Simulation summary

OH-terminated amorphous SiO2 (4.1 OH nm⁻²), reaction O-H* + Mo(PhEt)2 → O-Mo(PhEt)(PhEt·H)* (Mo(PhEt)2 = bis(ethylbenzene)molybdenum) at a full inhibitor layer of (dimethylamino)trimethylsilane (bound by SiMe3(NMe2) + H* → SiC3H9* + C2H7N; 2.8 per nm²), 1.45 nm² cell, gas at 10 Pa by transition-state theory on optB88-vdW//r2SCAN+rVV10 (remark: not checked against measurements; a spectator ligand has slipped on or left its metal; an unconfirmed saddle; one patch of a glass that a learned potential made; the product can fall back, so it assumes a further step that takes 1 s; the slab has a lower form; with estimated vibrations) -> log10 of the net rate per site in s⁻¹ at 150 °C, ignoring competing reactions -42.1, log10 of the net rate per site in s⁻¹ at 250 °C, ignoring competing reactions -37.0, log10 of the net rate per site in s⁻¹ at 350 °C, ignoring competing reactions -33.6
clean (110) facet of W, reaction MoCl5 → MoCl4* + Cl* at a full inhibitor layer of p-toluidine (bound by toluidine → C7H8N* + ½ H2; 2.0 per nm²), less one molecule per cell,, 1.48 nm² cell, gas at 10 Pa by transition-state theory on optB88-vdW//r2SCAN+rVV10 (remark: not checked against measurements; from a constrained structure, not a true saddle; other bonds change too; the product can fall back, so it assumes a further step that takes 1 s; with estimated vibrations) -> log10 of the net rate per site in s⁻¹ at 250 °C, ignoring competing reactions 1.1, log10 of the net rate per site in s⁻¹ at 400 °C, ignoring competing reactions 1.1, log10 of the net rate per site in s⁻¹ at 550 °C, ignoring competing reactions 1.0
clean (0001) facet of Ru, reaction HfI4 → HfI3* + I* at a full inhibitor layer of acetylacetone (enol) (bound by Hacac → C5H7O2* + ½ H2; 2.5 per nm²), less one molecule per cell,, 1.57 nm² cell, gas at 10 Pa by transition-state theory on rev-vdW-DF2//r2SCAN+rVV10 (remark: not checked against measurements; from a constrained structure, not a true saddle; the inhibitors move aside, over an unknown barrier; with estimated vibrations) -> log10 of the net rate per site in s⁻¹ at 150 °C, ignoring competing reactions 4.0, log10 of the net rate per site in s⁻¹ at 250 °C, ignoring competing reactions 3.9, log10 of the net rate per site in s⁻¹ at 350 °C, ignoring competing reactions 3.9
amorphous Si3N4 with 4.3 NH2 and 4.3 NH per nm², reaction C2F3O2* + H* → CHF3 + CO2* at a full inhibitor layer of CF3COOH (bound by CF3COOH + NH2* → C2O2F3* + NH3; 3.4 per nm²), 1.16 nm² cell by transition-state theory on HSE06-D3(BJ)//r2SCAN+rVV10 (remark: r2SCAN+rVV10 missed its lab check on layers' densities and losses; its edge-sharing tetrahedra may be unusually reactive; one patch of a glass that a learned potential made; the loss may only thin the layer; the slab has a lower form) -> log10 of the net rate per site in s⁻¹ at 150 °C, ignoring competing reactions -22.2, log10 of the net rate per site in s⁻¹ at 250 °C, ignoring competing reactions -15.3, log10 of the net rate per site in s⁻¹ at 350 °C, ignoring competing reactions -10.7, log10 of the net rate per site in s⁻¹ at 450 °C, ignoring competing reactions -7.3
OH-terminated amorphous Al2O3 (7.2 OH nm⁻²), reaction O-H* + WF6 → O-WF5* + HF, 1.11 nm² cell, gas at 10 Pa by transition-state theory on r2SCAN+rVV10 (remark: this method missed its lab check on sticking probabilities; a higher saddle may lie on the way; includes a surface proton's move; one patch of a glass that a learned potential made; other bonds change too; the slab has a lower form) -> log10 of the net rate per site in s⁻¹ at 150 °C, ignoring competing reactions -1.3, log10 of the net rate per site in s⁻¹ at 250 °C, ignoring competing reactions 2.1, log10 of the net rate per site in s⁻¹ at 350 °C, ignoring competing reactions 3.7, log10 of the net rate per site in s⁻¹ at 450 °C, ignoring competing reactions 3.6
amorphous HfO2 with 6.7 OH per nm², reaction C2H5S* → C2H4 + S* + H* at a full inhibitor layer of ethanethiol (bound by EtSH + OH* → C2H5S* + H2O; 3.3 per nm²), 1.19 nm² cell by transition-state theory on optB88-vdW//r2SCAN+rVV10 (remark: r2SCAN+rVV10 missed its lab check on layers' densities and losses; one patch of a glass that a learned potential made; the reference surface relaxed to a lower form; with estimated vibrations) -> log10 of the net rate per site in s⁻¹ at 150 °C, ignoring competing reactions -9.2, log10 of the net rate per site in s⁻¹ at 250 °C, ignoring competing reactions -5.1, log10 of the net rate per site in s⁻¹ at 350 °C, ignoring competing reactions -2.2, log10 of the net rate per site in s⁻¹ at 450 °C, ignoring competing reactions -0.2
clean (111) facet of Cu, reaction Ru(EtCp)2 → Ru(EtCp)* + EtCp* (Ru(EtCp)2 = bis(ethylcyclopentadienyl)ruthenium) at a full inhibitor layer of 1-octanethiol (bound by OctSH → C8H17S* + ½ H2; 6.1 per nm²), 1.48 nm² cell, gas at 10 Pa by transition-state theory on r2SCAN+rVV10 (remark: not checked against measurements; from a constrained structure, not a true saddle; the final products' energy is unknown; the inhibitors move aside, over an unknown barrier; with estimated vibrations) -> log10 of the net rate per site in s⁻¹ at 150 °C, ignoring competing reactions -145.1, log10 of the net rate per site in s⁻¹ at 250 °C, ignoring competing reactions -117.5, log10 of the net rate per site in s⁻¹ at 350 °C, ignoring competing reactions -98.7
clean (100) surface of TiN, reaction Ru(chd)(CO)3 → C9H7O3Ru* + H* (by C-H scission, on the surface's metal atoms; Ru(chd)(CO)3 = tricarbonyl(1,3-cyclohexadiene)ruthenium) at a full inhibitor layer of butylphosphonic acid (bound by BuPO3H2 → PC4H10O3* + ½ H2; 5.6 per nm²), 1.78 nm² cell, gas at 10 Pa by transition-state theory on r2SCAN+rVV10 (remark: not checked against measurements; a surface atom is drawn up, over an unknown barrier; from a constrained structure, not a true saddle; its electronic state is in doubt; the final products' energy is unknown; with estimated vibrations) -> log10 of the net rate per site in s⁻¹ at 150 °C, ignoring competing reactions -112.1, log10 of the net rate per site in s⁻¹ at 250 °C, ignoring competing reactions -91.0, log10 of the net rate per site in s⁻¹ at 350 °C, ignoring competing reactions -76.7
Cu2O(100) model of the Cu native oxide, with 5.6 bridging OH sites per nm², reaction O-H* + butanal → O-(butanal·H)*, 1.43 nm² cell, gas at 10 Pa by transition-state theory on HSE06-D3(BJ)//r2SCAN+rVV10 (remark: r2SCAN+rVV10 missed its lab check on sticking probabilities; the product can fall back, so it assumes a further step that takes 1 s) -> log10 of the net rate per site in s⁻¹ at 150 °C, ignoring competing reactions -9.5, log10 of the net rate per site in s⁻¹ at 250 °C, ignoring competing reactions -7.9, log10 of the net rate per site in s⁻¹ at 350 °C, ignoring competing reactions -7.0, log10 of the net rate per site in s⁻¹ at 450 °C, ignoring competing reactions -7.7
amorphous MoO3 surface bearing 4.1 OH groups per square nanometer, a model of the native oxide on Mo metal, reaction O-[C6H11]* + HfCl4 → O-HfCl3* + [C6H11]Cl at a full inhibitor layer of 3-hexyne (bound by hexyne + H* → C6H11*; 2.7 per nm²), 1.46 nm² cell, gas at 10 Pa by transition-state theory on optB88-vdW//r2SCAN+rVV10 (remark: not checked against measurements; from a constrained structure, not a true saddle; its electronic state is in doubt; one patch of a glass that a learned potential made; other bonds change too; with estimated vibrations) -> log10 of the net rate per site in s⁻¹ at 150 °C, ignoring competing reactions 1.5, log10 of the net rate per site in s⁻¹ at 250 °C, ignoring competing reactions 1.2, log10 of the net rate per site in s⁻¹ at 350 °C, ignoring competing reactions 0.9
amorphous Ta2O5 with 4.7 OH per nm², reaction [C4H9S]* + Hf(NMe2)4 → NMe2* + [C4H9S]Hf(NMe2)3 (Hf(NMe2)4 = tetrakis(dimethylamido)hafnium) at a full inhibitor layer of butanethiol (bound by BuSH + OH* → C4H9S* + H2O; 3.1 per nm²), less one molecule per cell,, 1.27 nm² cell, gas at 10 Pa by transition-state theory on optB88-vdW//r2SCAN+rVV10 (remark: not checked against measurements; no saddle was found; one patch of a glass that a learned potential made; the products lie above the transition state; the slab has a lower form; with estimated vibrations) -> log10 of the net rate per site in s⁻¹ at 150 °C, ignoring competing reactions 4.1, log10 of the net rate per site in s⁻¹ at 250 °C, ignoring competing reactions 4.1, log10 of the net rate per site in s⁻¹ at 350 °C, ignoring competing reactions 4.0
bare Co(0001), reaction Ru(tmm)(CO)3 → Ru(tmm)(CO)2* + CO* (Ru(tmm)(CO)3 = tricarbonyl(trimethylenemethane)ruthenium) at a full inhibitor layer of aniline (bound by aniline → C6H6N* + ½ H2; 2.0 per nm²), 1.47 nm² cell, gas at 10 Pa by transition-state theory on r2SCAN+rVV10 (remark: not checked against measurements; from a constrained structure, not a true saddle; the inhibitors move aside, over an unknown barrier; the top may be a constrained point on the way into the layer; with estimated vibrations) -> log10 of the net rate per site in s⁻¹ at 150 °C, ignoring competing reactions -3.3, log10 of the net rate per site in s⁻¹ at 250 °C, ignoring competing reactions -3.0, log10 of the net rate per site in s⁻¹ at 350 °C, ignoring competing reactions -2.7